Compound, Symmetry, Functional, Density of states within about 0.4 eV of the Fermi level [states/eV per atom], Spin polarisation near the Fermi level [%], Largest spin moment on one atom [μB]
FePdNi2, P4/mmm, GGA-PBEsol, 0.903, -60.67, 2.959